First-principles data

Within r2SCAN + SOC, Mn2Ga5 [P4/mbm, #127] is found to have a Mn orbital moment for magnetization along the c axis of 0.017 μ_B and an orbital moment of Mn for a-axis magnetisation of 0.017 μ_B.